First-principles data

According to HSE06 ΔSCF, a Si atom (bonded to 3 C at 1.91 to 2.07 Å; 0.0 Å from the defect's centre; 0.6 Å into the 4H-SiC from the interface) at a Si dangling bond (backed by three C) (charge -1; 0.6 Å into the 4H-SiC from the interface) in a stack of SiO2/4H-SiC(11-20) (remark: atoms' shifts narrowly missed their lab check; one small model of the interface; the frozen core made Si's shifts 12% too large in test molecules) has a ΔBE(Si 2p) vs. the interior average of defect-free 4H-SiC of -2.35 eV.